Simulation summary

ZrO2:Ge (6.25 cat%) in the monoclinic P21/c phase (clamped to the polar phase's (111) plane at -2% biaxial strain, in its own lowest orientation, one quasi-random Zr30Ge2O64 cell) was studied in r2SCAN+rVV10 (remark: the monoclinic phase is strongly distorted), where its volumetric mass density equals 5.857 g cm⁻³ and its effective polar optical phonon frequency equals 321 cm⁻¹. Within r2SCAN with HSE06 band edges, K on Si's site in diamond cubic Si (Fd-3m) (remark: such peaks were too low in GaN) is found to have a vertical emission energy for radiative electron capture by the +1 state of 0.45 eV. Within r2SCAN+rVV10//rev-vdW-DF2, Ta(CH3)Cl4* on Al-terminated Al3Ta(110) (remark: the same calculation in rev-vdW-DF2 missed its lab check) is found to have a formation energy referenced to solid Ta and gas-phase CH4, HCl and H2 of -4.83 eV. Within LAK on r2SCAN geometries, an In atom (bonded to 5 O at 2.02 to 2.26 Å) (the higher in coupling of 2 such) in non-crystalline InGaZnO4 formed by cooling at 3 kelvin per picosecond (defect-free, quenched sample 5) (remark: such values missed their lab check, which had only other elements; a learned potential made the glass; the sign means little, as η is near 1) is found to have a C_Q (e²qQ/h) of ¹¹⁵In of 192 MHz. Within rev-vdW-DF2, the elementary step Sc(C2H4)Cl2* → ScCl2* + C2H4* on Al3Sc(111) with mixed Al/Sc termination is found to have a Sc-C bond length in the transition state (breaking bond) of 3.10 angstrom, a rigid-slab imaginary frequency at the first-order saddle point, given as a positive number of 62 cm⁻¹, a net Bader charge on the adsorbate in the activated complex of -0.23 e and a change in forward activation energy on including zero-point energy of 0.01 eV. an isolated neutral Cu–Pb atom pair (lowest electronic state found, spin-unrestricted) was studied in scalar-relativistic r2SCAN, where its ⟨S²⟩ value at R = 1.4 Å equals 3.76, its ⟨S²⟩ value at R = 1.5 Å equals 3.76, its ⟨S²⟩ value at R = 1.6 Å equals 0.75, its ⟨S²⟩ value at R = 1.8 Å equals 0.75, its ⟨S²⟩ value at R = 2 Å equals 0.75 and its ⟨S²⟩ value at R = 2.2 Å equals 0.76. Within rev-vdW-DF2, the sublimation 1/2 Zn2(C7H16NO)2(Et)2(s) → ZnC9H21NO(g) (C7H16NO has SMILES CN(C)CCC(C)(C)[O-]) (molecular crystal, space group P21/c, 2 formula units per primitive cell) (remark: this method missed its lab check on differences between like compounds) is found to have a zero-point energy change on sublimation of -3.6 kJ/mol. Y in place of Zr paired with a vacancy of O at the 180° domain wall on (010) in polar orthorhombic (Pca21) ZrO2 (with the tetragonal pattern reversed and the polar layers in register, which is locally Pbca, charge +1, defect at (0, 0, 0) and (0.25, -0.25, -0.25) of the non-polar parent's cell, 3-fold O site, one defect per 54 Å² of wall) was studied in LDA on r2SCAN+rVV10 geometries (remark: not checked against measurements; the defect partly reverses its neighbours; the defect changes its form as the wall passes; uncorrected for its images' field, which can attract the wall), where its abs(ΔE) between the two domains equals 0.190 eV. Within scalar-relativistic CCSD(T), an isolated neutral Zn–Nb atom pair (lowest electronic state found, relative to the separate atoms) (remark: not checked against measurements) is found to have a potential energy of interaction with the atoms 0.9 Å apart of 205.5 eV, a potential energy of interaction with the atoms 1 Å apart of 130.7 eV, a potential energy of interaction with the atoms 1.1 Å apart of 84.50 eV, a potential energy of interaction with the atoms 1.2 Å apart of 55.20 eV, a potential energy of interaction with the atoms 1.3 Å apart of 36.48 eV and a potential energy of interaction with the atoms 1.4 Å apart of 24.46 eV. C2H6 adsorbed on Pt(111) was studied in detailed balance with unit sticking on rev-vdW-DF2 (remark: this method missed its lab check on binding energies), where its log10 k_des(200 °C) in s⁻¹ equals 11.2, its log10 k_des(300 °C) in s⁻¹ equals 11.6 and its log10 k_des(400 °C) in s⁻¹ equals 11.9. cyclo[CH2CH2CH2CHCH] adsorbed on δ-phase Ni2Si(100) with Ni termination (axes b < a < c) was studied in r2SCAN+rVV10//rev-vdW-DF2 (remark: the same calculation in rev-vdW-DF2 missed its lab check), where its adsorption energy, with more negative values meaning stronger binding equals -1.78 eV and its ΔE_form (ref. CH4(g) and H2(g)) equals 3.65 eV. a single N-for-O substitution in an amorphous oxide with cation composition In:Ga:Zn = 1:1:2 (at an O site originally bonded to Zn at 1.92 Å, Zn at 1.95 Å, In at 2.11 Å) was studied in HISS (remark: a learned potential made the glass; not checked against measurements, and a related check on crystals missed; one site in one model; includes a lasting rearrangement of the glass), where its transition level (-/+) below E_c equals 0.79 eV and its transition level (-/+) above E_v equals 2.58 eV. Within ωB97M-V//r2SCAN+rVV10, the reaction Ru(dmbd)(CO)3 → RuC9H10O3(NH2)* (in which the surface's Si-N bond parts, with what it took from the surface in brackets; Ru(dmbd)(CO)3 = tricarbonyl(2,3-dimethylbutadiene)ruthenium) at a full inhibitor layer of acetylacetone (enol) (bound by Hacac + NH2* → C5H7O2* + NH3; 3.4 per nm²), less one molecule per cell, on amorphous Si3N4 with 4.3 NH2 and 4.3 NH per 100 Å² of surface (1.16 nm² cell) (remark: not checked against measurements; its edge-sharing tetrahedra may be unusually reactive; one patch of a glass that a learned potential made; the slab has a lower form) is found to have an E_TS relative to the separated reactants of 1.02 eV, a barrier height measured from the adsorbed state of 1.88 eV, a change in transition-state energy on inhibition, inhibited minus uninhibited, most favourable site on each surface of -0.05 eV and an adsorbed-product state energy with respect to the isolated reactants of 0.55 eV. Within r²SCAN, a periodically ordered alloy containing 1 Be_Al per 8 Al lattice sites in AlN (P63mc) (wurtzite structure, neutral Al7BeN8 cell of symmetry P3m1, in tension along [0001], other stresses relaxed) (remark: not checked against measurements; earlier instabilities weren't tested) is found to have an ideal tensile strength change (σ_alloy − σ_host)/σ_host of -24.6 %. Within r²SCAN, an O vacancy with added F near the interface of amorphous Al2O3 on amorphous In3GaZn2O8 (0.4 Å into the amorphous Al2O3 from interface 2) (remark: one site in one model; a nearby site is lower; a lower state of another sort isn't counted; includes a wider rearrangement of the stack; a lower structure may be missing; not checked against measurements) is found to have a fluorine binding energy with respect to interstitial F 4.8 Å into amorphous Al2O3 (positive = bound), Fermi level at the valence-band maximum of amorphous In3GaZn2O8 of 1.66 eV, a F binding energy relative to interstitial F 4.8 Å into a-Al2O3, positive if bound, E_F at midgap of a-In3GaZn2O8 of 1.66 eV and a F dissociation energy to interstitial F 4.8 Å into a-Al2O3, E_F at the CBM of a-In3GaZn2O8 of 1.66 eV. Within optB88-vdW//rev-vdW-DF2, CH3CHC on Si-terminated hexagonal MoSi2(10-11) (remark: the same calculation in rev-vdW-DF2 missed its lab check) is found to have a ΔE_form (ref. CH4(g) and H2(g)) of 2.41 eV. aqueous-phase rupture of the Ta–N linkage in TaO(OH)2-NHTaO(OH)2, a molecular model of surface-oxidised tantalum nitride, by H2O2 whose O–O bond stays unbroken (3 further explicit waters, etchant at 1 mol/L, a path on which the metal first binds the new group) was studied in LC-ωPBE-D3(BJ)/SMD//B3LYP-D4 (remark: this method missed its lab check; no saddle was found, so a constrained structure stands in for it; includes the metal's uptake of water; the metal may hold too few waters; forms with a further bridge, which can be much lower, were left out), where its free energy of the third transition state (Ta-N bond breaking) with respect to the isolated reactants at 25 °C equals -65.8 kJ/mol. The reaction Hf(NMe2)4 → C8H23HfN4* + H* (by C-H scission; Hf(NMe2)4 = tetrakis(dimethylamido)hafnium) at a full inhibitor layer of butanethiol (bound by BuSH → C4H9S* + H*; 5.1 per nm²) on bare C54-TiSi2(001) slab (1.57 nm² cell) was studied in r2SCAN+rVV10 (remark: an unconfirmed saddle; the slab has a lower form), where its reacting C–H bond distance at the saddle point equals 2.06 angstrom, its reacting H–Ti bond distance at the saddle point equals 2.03 angstrom and its reacting C–Si bond distance at the saddle point equals 6.32 angstrom. The reaction O-H* + GaMe3 → O-GaMe2* + CH4 (GaMe3 = trimethylgallium) on amorphous Al2O3 with 7.2 OH per nm² (1.11 nm² cell, gas at 10 Pa) was studied in transition-state theory on rev-vdW-DF2//r2SCAN+rVV10 (remark: not checked against measurements; one patch of a glass that a learned potential made; the slab has a lower form), where its Arrhenius desorption energy E_des of the gaseous product, T = 250 °C equals 0.07 eV and its decadic logarithm of the rate constant for release of the gaseous product from the surface in s⁻¹ at 250 °C equals 11.8. wurtzite Al0.67Sc0.33N with Zn on 8.33% of the cation sites and Ti on 8.33% of the cation sites (stress-free, one quasi-random Al24Sc16Ti4Zn4N48 cell) was studied in GGA-PBEsol (remark: the same calculation in r2SCAN+rVV10 missed its lab check), where its ε∞ (E ⊥ c) equals 6.01 and its high-frequency dielectric constant parallel to the c axis equals 6.51. Within rev-vdW-DF2, trifluoroacetylacetone (enol) adsorbed on bare CoSi2(111), ending in a Si-Co-Si trilayer (coverage 0.91 per nm², intact) (remark: not checked against measurements; distant slab atoms move, so it may depend on the cell's size) is found to have an E_ad (negative values indicate attraction to the surface) of -1.29 eV. cyclo[CH2CH2CH2CH2CH2CH2]* → cyclo[CH2CH2CH2CH2CH2CH]* + H* on Mo(110) was studied in optB88-vdW//rev-vdW-DF2 (remark: the same calculation in rev-vdW-DF2 missed its lab check), where its activation energy from the adsorbed reactant equals 0.78 eV and its energy of the activated complex relative to the reactant in the gas phase equals 0.06 eV. isolated Sn atom on free-standing monolayer 1H-MoS2 containing a tilt grain boundary of misorientation angle 21.8° made of 5- and 7-membered rings with Mo-Mo homoelemental bonds was studied in RPBE on r2SCAN+rVV10 geometries (remark: not checked against measurements), where its ΔE‡ for passage through the sheet, relative to the landing site equals 3.18 eV. the reaction Ti(NH2)CpCl2* → Ti(NH2)CpCl* + Cl* on N/Ti-terminated TiN(100) was studied in harmonic transition-state theory on r2SCAN+rVV10//rev-vdW-DF2 (remark: the same calculation in rev-vdW-DF2 missed its lab check on barriers), where its log10 of the forward rate coefficient in s⁻¹ at 200 °C equals 11.1, its log10 of the forward rate coefficient in s⁻¹ at 300 °C equals 11.4, its log10 of the forward rate coefficient in s⁻¹ at 400 °C equals 11.6 and its log10(k_rev/s⁻¹) at 300 °C, per site at unit coverages equals 8.3.